Compound; Symmetry; System; Theory; Result
Li3CuTiSe4; #111; temperature: 600, doping: 21; a constant relaxation time in r2SCAN; "n-type Seebeck coefficient S (CRTA, n = 10²¹ cm⁻³, T = 600 K) -124 uV/K; S (p-type, 10²¹ cm⁻³, 600 K, constant τ) 134 uV/K"
Na3VS4; #217; temperature: 600, doping: 21; a constant relaxation time in r2SCAN with spin-orbit coupling; "n-type Seebeck coefficient S (CRTA, n = 10²¹ cm⁻³, T = 600 K) -114 uV/K; S (p-type, 10²¹ cm⁻³, 600 K, constant τ) 118 uV/K"
Sr2GaNbO6; I4/m; temperature: 600, bands: hse06, doping: 21; Boltzmann transport at a constant relaxation time (r2SCAN's bands fitted to HSE06's, with spin-orbit coupling); "n-type Seebeck coefficient S (CRTA, n = 10²¹ cm⁻³, T = 600 K) -201 uV/K; electron conductivity effective mass at n = 10²¹ cm⁻³ and 600 K 2.28 m₀; electron complexity factor at 600 K and n = 10²¹ cm⁻³ 3.1; peak thermoelectric power factor (PF) for electrons at 600 K with a constant relaxation time of 10 fs 50.2 μW/(cm K²); maximum n-type power factor along the best axis at 600 K (τ = 10 fs) 56.6 μW/(cm K²); best-to-worst-axis S²σ ratio at 600 K, at the electron concentration that maximises the best-axis S²σ 1.2"
CsNbN2; Fd-3m; temperature: 600, bands: hse06, doping: 21; Boltzmann transport at a constant relaxation time (r2SCAN's bands fitted to HSE06's, with spin-orbit coupling); "n-type Seebeck coefficient S (CRTA, n = 10²¹ cm⁻³, T = 600 K) -74 uV/K; electron conductivity effective mass at n = 10²¹ cm⁻³ and 600 K 0.78 m₀; electron complexity factor at 600 K and n = 10²¹ cm⁻³ 2.1; peak thermoelectric power factor (PF) for electrons at 600 K with a constant relaxation time of 10 fs 15.4 μW/(cm K²); maximum n-type power factor along the best axis at 600 K (τ = 10 fs) 15.4 μW/(cm K²); best-to-worst-axis S²σ ratio at 600 K, at the electron concentration that maximises the best-axis S²σ 1.0"
sulvanite Cu3NbS4; -; temperature: 600, bands: hse06, doping: 21; Boltzmann transport at a constant relaxation time (r2SCAN's bands fitted to HSE06's, with spin-orbit coupling); "n-type Seebeck coefficient S (CRTA, n = 10²¹ cm⁻³, T = 600 K) -127 uV/K; electron conductivity effective mass at n = 10²¹ cm⁻³ and 600 K 1.39 m₀; electron complexity factor at 600 K and n = 10²¹ cm⁻³ 2.3; peak thermoelectric power factor (PF) for electrons at 600 K with a constant relaxation time of 10 fs 34.2 μW/(cm K²); maximum n-type power factor along the best axis at 600 K (τ = 10 fs) 34.2 μW/(cm K²); best-to-worst-axis S²σ ratio at 600 K, at the electron concentration that maximises the best-axis S²σ 1.0"
vacancy-ordered double perovskite K2PdCl6; #225; temperature: 600, doping: 21; a constant relaxation time in r2SCAN with spin-orbit coupling; "n-type Seebeck coefficient S (CRTA, n = 10²¹ cm⁻³, T = 600 K) -76 uV/K; S (p-type, 10²¹ cm⁻³, 600 K, constant τ) 188 uV/K"
alpha-PdCl2; Pnnm; temperature: 600, doping: 21; a constant relaxation time in r2SCAN with spin-orbit coupling; "n-type Seebeck coefficient S (CRTA, n = 10²¹ cm⁻³, T = 600 K) -144 uV/K; S (p-type, 10²¹ cm⁻³, 600 K, constant τ) 225 uV/K"
Ba2AlNbO6; Fm-3m; temperature: 600, bands: hse06, doping: 21; Boltzmann transport at a constant relaxation time (r2SCAN's bands fitted to HSE06's, with spin-orbit coupling); "n-type Seebeck coefficient S (CRTA, n = 10²¹ cm⁻³, T = 600 K) -184 uV/K; electron conductivity effective mass at n = 10²¹ cm⁻³ and 600 K 1.42 m₀; electron complexity factor at 600 K and n = 10²¹ cm⁻³ 5.0; peak thermoelectric power factor (PF) for electrons at 600 K with a constant relaxation time of 10 fs 66.8 μW/(cm K²); maximum n-type power factor along the best axis at 600 K (τ = 10 fs) 66.8 μW/(cm K²); best-to-worst-axis S²σ ratio at 600 K, at the electron concentration that maximises the best-axis S²σ 1.0"
Li2PdH4; P42/mnm; temperature: 600, bands: hse06, doping: 21; Boltzmann transport at a constant relaxation time (r2SCAN's bands fitted to HSE06's, with spin-orbit coupling); "n-type Seebeck coefficient S (CRTA, n = 10²¹ cm⁻³, T = 600 K) -120 uV/K; electron conductivity effective mass at n = 10²¹ cm⁻³ and 600 K 1.11 m₀; electron complexity factor at 600 K and n = 10²¹ cm⁻³ 2.9; peak thermoelectric power factor (PF) for electrons at 600 K with a constant relaxation time of 10 fs 40.0 μW/(cm K²); maximum n-type power factor along the best axis at 600 K (τ = 10 fs) 56.5 μW/(cm K²); best-to-worst-axis S²σ ratio at 600 K, at the electron concentration that maximises the best-axis S²σ 7.8"
KNbCl6; #82; temperature: 600, doping: 21; a constant relaxation time in r2SCAN with spin-orbit coupling; "n-type Seebeck coefficient S (CRTA, n = 10²¹ cm⁻³, T = 600 K) -197 uV/K; S (p-type, 10²¹ cm⁻³, 600 K, constant τ) 208 uV/K"
RbCuH2; C2/c; temperature: 600, doping: 21; a constant relaxation time in r2SCAN with spin-orbit coupling; "n-type Seebeck coefficient S (CRTA, n = 10²¹ cm⁻³, T = 600 K) -43 uV/K; S (p-type, 10²¹ cm⁻³, 600 K, constant τ) 167 uV/K"
Tl3NbS4; #217; temperature: 600, doping: 21; a constant relaxation time in r2SCAN with spin-orbit coupling; "n-type Seebeck coefficient S (CRTA, n = 10²¹ cm⁻³, T = 600 K) -114 uV/K; S (p-type, 10²¹ cm⁻³, 600 K, constant τ) 144 uV/K"
TlAg3TiSe4; #215; -; a constant relaxation time in r2SCAN with spin-orbit coupling; "n-type Seebeck coefficient S (CRTA, n = 10²¹ cm⁻³, T = 600 K) -118 uV/K; S (p-type, 10²¹ cm⁻³, 600 K, constant τ) 112 uV/K"
Ba2CaMoO6; Fm-3m; temperature: 600, bands: hse06, doping: 21; Boltzmann transport at a constant relaxation time (r2SCAN's bands fitted to HSE06's, with spin-orbit coupling); "n-type Seebeck coefficient S (CRTA, n = 10²¹ cm⁻³, T = 600 K) -122 uV/K; electron conductivity effective mass at n = 10²¹ cm⁻³ and 600 K 1.07 m₀; electron complexity factor at 600 K and n = 10²¹ cm⁻³ 3.2; peak thermoelectric power factor (PF) for electrons at 600 K with a constant relaxation time of 10 fs 39.7 μW/(cm K²); maximum n-type power factor along the best axis at 600 K (τ = 10 fs) 39.7 μW/(cm K²); best-to-worst-axis S²σ ratio at 600 K, at the electron concentration that maximises the best-axis S²σ 1.0"